Compound, System, Theory, Remark, Result
reaction Ru(Me-amd)* → Ru(CH3NC(CH3)NCH2)* + H* on Ru(0001), "Me-amd: N,N'-dimethylacetamidinate", optB88-vdW//rev-vdW-DF2, the same calculation in rev-vdW-DF2 missed its lab check, transition-state energy relative to the adsorbed reactant 0.45 eV
the reaction Ir(hfac)(CO)2* → Ir(CO)2* + hfac* on Ir(111), hfac: hexafluoroacetylacetonate, RPBE//rev-vdW-DF2, DFT didn't follow the whole path, transition-state energy relative to the adsorbed reactant 0.88 eV; ETS − E(gas-phase reactant) 0.81 eV